Computed values

According to r²SCAN+U, Ag2CuFeO4 [P2/m, no. 10] (remark: without scattering by spins) has a κL along a at room temperature (BTE, r2SCAN+U) of 17.05 W/m-K, a lattice thermal conductivity along the b axis at room temperature (BTE, r2SCAN+U) of 17.45 W/m-K, a lattice thermal conductivity along the c axis at room temperature (BTE, r2SCAN+U) of 30.11 W/m-K, a r2SCAN+U Boltzmann-transport lattice thermal conductivity κl along the highest-κ direction at room temperature of 31.14 W/m-K and an average κL at room temperature without isotope scattering (r2SCAN+U, phonon BTE) of 22.16 W/m-K.
According to r2SCAN, wurtzite CdO [P63mc, no. 186] has a mass density of 6.56 g/cm3 and an atomisation energy per atom of 3.13 eV per atom. When CdO (Fm-3m) is measured, the density is 8.15 g/cm³ (293 K, crystalline) and the cohesive energy is 147.5 kcal/mol (atomization energy per formula unit).